Computed values

Within optB88-vdW, tetragonal AlWTa₂ (P4/mmm, no. 123) is found to have a volume of 17 Å³ per atom.